Formula  System  Method  Remark  Core-level Zr 3d5/2 binding energy (from the vacuum level of the adsorbate-free surface, calibrated to one measured line) [eV]
surface-hydroxylated m-ZrO2(-111) (4.5 OH_br/nm²)  surface Zr atom (bonded to 7 O, and to F of the adsorbate; 0.9 Å below the adsorbate-free surface's top heavy atom) beside reacted XeF2 (split into Xe (with no bond to the surface) and 2 × F (on Zr)), θ = 0.75 nm⁻²  PBEsol ΔSCF on r2SCAN+rVV10 geometries  its lab check passed, but had no case like this; its calibration, in a metal, may not carry over; other products may be lower; less sure for a transition metal in a compound  186.08